| Compound | Symmetry | System | Theory | Remark | Result | experiment |
|---|---|---|---|---|---|---|
| hexagonal lanthanum trifluoride | P6₃/mmc, No. 194 | - | GGA-PBEsol | - | strong-absorption onset (α = 10 μm⁻¹) 6.669 eV; R at 589 nm 7.515 %; RI at 589 nm 1.755; extinction coefficient κ (λ = 589 nm) 0.000; RI at 193 nm 2.177; extinction coefficient κ (λ = 193 nm) 0.013 | LaF3 (tysonite, P-3c1): refractive index 1.6 (single crystal) |
| monoclinic Ag₂GaGeInO₆ | C2, No. 5 | - | HSE06 | - | strong-absorption onset (α = 10 μm⁻¹) 4.794 eV; R at 589 nm 10.79 %; RI at 589 nm 1.979; extinction coefficient κ (λ = 589 nm) 0.000; RI at 193 nm 2.310; extinction coefficient κ (λ = 193 nm) 1.076 | - |
| cubic BeHg₃S₄ | P-43m, No. 215 | at a pressure of 2 GPa | rSCAN | - | strong-absorption onset (α = 10 μm⁻¹) 2.414 eV; R at 589 nm 26.01 %; RI at 589 nm 3.041; extinction coefficient κ (λ = 589 nm) 0.332; RI at 193 nm 2.314; extinction coefficient κ (λ = 193 nm) 1.557 | - |
| pyrite-type GeN₂ | Pa-3, No. 205 | -3% [111] uniaxial strain, lateral dimensions fixed | r²SCAN | - | strong-absorption onset (α = 10 μm⁻¹) 4.307 eV; R at 589 nm 19.56 %; RI at 589 nm 2.586; extinction coefficient κ (λ = 589 nm) 0.000; RI at 193 nm 3.430; extinction coefficient κ (λ = 193 nm) 1.145 | - |
| monoclinic GePdS₃ | C2/m, No. 12 | - | SCAN | - | strong-absorption onset (α = 10 μm⁻¹) 2.234 eV; R at 589 nm 31.92 %; RI at 589 nm 3.571; extinction coefficient κ (λ = 589 nm) 0.292; RI at 193 nm 2.206; extinction coefficient κ (λ = 193 nm) 1.509 | - |
| orthorhombic Br₃Cl₄Cs₄ISr₂ | Amm2, No. 38 | - | HSE06 | - | strong-absorption onset (α = 10 μm⁻¹) 6.260 eV; RI at 193 nm 2.258 | - |
| trigonal Se | P3121 | +1.5% shear strain between [11-20] and [0001] | SCAN+rVV10 | doubtful: it relaxed to a cell whose proportions differ from the given one's by over 8% | strong-absorption onset (α = 10 μm⁻¹) 1.620 eV; R at 589 nm 34.75 %; RI at 589 nm 3.768; extinction coefficient κ (λ = 589 nm) 0.604; RI at 193 nm 1.642; extinction coefficient κ (λ = 193 nm) 1.269 | unstrained Se (trigonal, P3121): refractive index 2.737 (single crystal, at 1150 nm, in the basal plane, 296 K) |
| trigonal As₂BeGeNa₂ | P3m1, No. 156 | - | r²SCAN | - | strong-absorption onset (α = 10 μm⁻¹) 2.042 eV; R at 589 nm 35.43 %; RI at 589 nm 3.862; RI at 193 nm 1.536; extinction coefficient κ (λ = 193 nm) 2.543 | - |
| 4H-ZnS | P63mc | -0.5% biaxial strain in the (11-20) plane | DD-PBE0 | - | strong-absorption onset (α = 10 μm⁻¹) 4.657 eV; R at 589 nm 16.59 %; RI at 589 nm 2.374; extinction coefficient κ (λ = 589 nm) 0.000; RI at 193 nm 3.143; extinction coefficient κ (λ = 193 nm) 1.317 | unstrained ZnS (β, cubic, F-43m): refractive index 2.368 (single crystal, at 589 nm) |
| monoclinic lithium aluminum selenide | Cm, No. 8 | - | DSH | - | strong-absorption onset (α = 10 μm⁻¹) 4.570 eV; R at 589 nm 14.49 %; RI at 589 nm 2.229; extinction coefficient κ (λ = 589 nm) 0.000; RI at 193 nm 3.347; extinction coefficient κ (λ = 193 nm) 1.456 | - |
| trigonal silicon dioxide | P-3m1, No. 164 | - | rev-vdW-DF2 | - | strong-absorption onset (α = 10 μm⁻¹) 7.451 eV; R at 589 nm 7.825 %; RI at 589 nm 1.777; extinction coefficient κ (λ = 589 nm) 0.000; RI at 193 nm 2.009; extinction coefficient κ (λ = 193 nm) 0.029 | SiO2 (amorphous, fused silica): refractive index 1.55 (at 200 nm) |
| rock-salt cadmium(II) oxide | - | - | LAK | - | strong-absorption onset (α = 10 μm⁻¹) 2.536 eV; R at 589 nm 18.40 %; RI at 589 nm 2.457; extinction coefficient κ (λ = 589 nm) 0.304; RI at 193 nm 1.849; extinction coefficient κ (λ = 193 nm) 0.687 | refractive index 2.49 (at 670.8 nm, 298 K) |
| tetragonal Cu₂O₄Sr | I4₁/a, No. 88 | - | r²SCAN | - | strong-absorption onset (α = 10 μm⁻¹) 1.467 eV; R at 589 nm 33.42 %; RI at 589 nm 3.365; extinction coefficient κ (λ = 589 nm) 1.079; RI at 193 nm 1.516; extinction coefficient κ (λ = 193 nm) 0.321 | - |
| orthorhombic Bi₂O₆Te | Cmce, No. 64 | - | revM11 | - | strong-absorption onset (α = 10 μm⁻¹) 8.621 eV; R at 589 nm 10.45 %; RI at 589 nm 1.956; extinction coefficient κ (λ = 589 nm) 0.000; RI at 193 nm 2.163; extinction coefficient κ (λ = 193 nm) 0.000 | - |
| orthorhombic magnesium zirconate | Amm2, No. 38 | - | GGA-PBEsol | - | strong-absorption onset (α = 10 μm⁻¹) 4.492 eV; R at 589 nm 12.37 %; RI at 589 nm 2.085; extinction coefficient κ (λ = 589 nm) 0.000; RI at 193 nm 2.164; extinction coefficient κ (λ = 193 nm) 1.068 | - |
| monoclinic B₂Cs₄LiNaP₄ | Cm, No. 8 | - | GW (G0W0@HSE06) | - | strong-absorption onset (α = 10 μm⁻¹) 3.550 eV; R at 589 nm 14.76 %; RI at 589 nm 2.248; extinction coefficient κ (λ = 589 nm) 0.000; RI at 193 nm 1.748; extinction coefficient κ (λ = 193 nm) 1.206 | - |
| ScVCr2O6 | R3 | - | GGA-PBEsol | not the ground state | strong-absorption onset (α = 10 μm⁻¹) 0.875 eV; R at 589 nm 25.85 %; RI at 589 nm 2.452; extinction coefficient κ (λ = 589 nm) 1.145; RI at 193 nm 2.209; extinction coefficient κ (λ = 193 nm) 1.412 | - |
| monoclinic H₂LuO₂S₂Y | Pm, No. 6 | (001) biaxial strain, ε = -1.2% | HSE06 | - | strong-absorption onset (α = 10 μm⁻¹) 4.611 eV; R at 589 nm 14.18 %; RI at 589 nm 2.208; extinction coefficient κ (λ = 589 nm) 0.000; RI at 193 nm 2.611; extinction coefficient κ (λ = 193 nm) 1.149 | - |
| monoclinic AsGaIn₃P₃ | Cm, No. 8 | lattice parameters set to In₃GaP₃Sb values | HSE06 | - | strong-absorption onset (α = 10 μm⁻¹) 2.259 eV; R at 589 nm 33.10 %; RI at 589 nm 3.674; extinction coefficient κ (λ = 589 nm) 0.350; RI at 193 nm 1.575; extinction coefficient κ (λ = 193 nm) 2.693 | - |
| trigonal boron monosulfide | P-3m1, No. 164 | - | HSE06+D3(BJ) | - | strong-absorption onset (α = 10 μm⁻¹) 4.720 eV; R at 589 nm 17.81 %; RI at 589 nm 2.460; extinction coefficient κ (λ = 589 nm) 0.000; RI at 193 nm 3.206; extinction coefficient κ (λ = 193 nm) 1.004 | - |
| orthorhombic Hf₂O₆PbSr | Pmma, No. 51 | ordering with Pmma symmetry, 33% of pairs unlike | HSE06 | - | strong-absorption onset (α = 10 μm⁻¹) 5.359 eV; R at 589 nm 13.65 %; RI at 589 nm 2.172; extinction coefficient κ (λ = 589 nm) 0.000; RI at 193 nm 3.035; extinction coefficient κ (λ = 193 nm) 1.282 | - |
| orthorhombic ClF₃K₂Pd | Amm2, No. 38 | - | GGA-PBEsol | - | strong-absorption onset (α = 10 μm⁻¹) 4.286 eV; R at 589 nm 8.648 %; RI at 589 nm 1.832; extinction coefficient κ (λ = 589 nm) 0.035; extinction coefficient κ (λ = 193 nm) 0.182 | - |
| ScSiO | R-3m | on the lattice of YSiO | PBE0-1/3 | - | strong-absorption onset (α = 10 μm⁻¹) 2.629 eV; R at 589 nm 30.35 %; RI at 589 nm 3.453; extinction coefficient κ (λ = 589 nm) 0.002; RI at 193 nm 1.633; extinction coefficient κ (λ = 193 nm) 2.100 | - |
| Mg3GeS2Se2 | Cmmm | - | GGA-PBEsol | - | strong-absorption onset (α = 10 μm⁻¹) 2.249 eV; R at 589 nm 36.13 %; RI at 589 nm 4.004; extinction coefficient κ (λ = 589 nm) 0.195; RI at 193 nm 1.978; extinction coefficient κ (λ = 193 nm) 2.138 | - |
| monoclinic monosilane | C2/c, No. 15 | at a pressure of 4 GPa | HSE06+D3 | - | strong-absorption onset (α = 10 μm⁻¹) 7.412 eV; R at 589 nm 7.658 %; RI at 589 nm 1.765; extinction coefficient κ (λ = 589 nm) 0.000; RI at 193 nm 2.192; extinction coefficient κ (λ = 193 nm) 0.000 | - |
| orthorhombic Ca₃PSb | Pmmn, No. 59 | lattice parameters set to Sr₃PSb values | GGA-PBEsol | - | strong-absorption onset (α = 10 μm⁻¹) 1.512 eV; R at 589 nm 42.37 %; RI at 589 nm 4.058; extinction coefficient κ (λ = 589 nm) 1.608; RI at 193 nm 0.784; extinction coefficient κ (λ = 193 nm) 1.690 | - |
| rhombohedral lead hafnate | R3c, No. 161 | - | GGA-PBEsol | - | strong-absorption onset (α = 10 μm⁻¹) 3.429 eV; R at 589 nm 20.02 %; RI at 589 nm 2.620; extinction coefficient κ (λ = 589 nm) 0.000; RI at 193 nm 2.306; extinction coefficient κ (λ = 193 nm) 1.980 | - |
| monoclinic CrH₆Na₃ | C2/m, No. 12 | - | B3LYP | - | strong-absorption onset (α = 10 μm⁻¹) 6.021 eV; R at 589 nm 7.120 %; RI at 589 nm 1.728; extinction coefficient κ (λ = 589 nm) 0.000; RI at 193 nm 2.502; extinction coefficient κ (λ = 193 nm) 0.870 | - |
| antiperovskite Sr3SnO | Pm-3m | - | HSE06 | - | strong-absorption onset (α = 10 μm⁻¹) 1.369 eV; R at 589 nm 32.57 %; RI at 589 nm 3.211; extinction coefficient κ (λ = 589 nm) 1.146; RI at 193 nm 0.960; extinction coefficient κ (λ = 193 nm) 1.237 | - |
| wurtzite-derived Mg₂N₃P | - | uniaxial [001] strain of +0.75% | N12 | - | strong-absorption onset (α = 10 μm⁻¹) 5.221 eV; R at 589 nm 12.71 %; RI at 589 nm 2.108; extinction coefficient κ (λ = 589 nm) 0.000; RI at 193 nm 2.706; extinction coefficient κ (λ = 193 nm) 0.945 | - |
| tetragonal CdHgSe₄Ti | I-4, No. 82 | - | GGA-PBEsol | - | strong-absorption onset (α = 10 μm⁻¹) 1.608 eV; R at 589 nm 41.59 %; RI at 589 nm 4.114; extinction coefficient κ (λ = 589 nm) 1.420; RI at 193 nm 1.746; extinction coefficient κ (λ = 193 nm) 1.560 | - |
| tetragonal Cl₂I₂K₂Mg | I4/mmm, No. 139 | at a pressure of 2 GPa | QSGW | - | strong-absorption onset (α = 10 μm⁻¹) 8.188 eV; R at 589 nm 6.703 %; RI at 589 nm 1.699; extinction coefficient κ (λ = 589 nm) 0.000; RI at 193 nm 1.942; extinction coefficient κ (λ = 193 nm) 0.000 | - |